Simulation summary

formula	space group	case	method	work function [eV]
O1 Pd1 Sc3	I4/mcm	(100) facet, thickness t = 12.1 Å	DFT (PBEsol)	2.8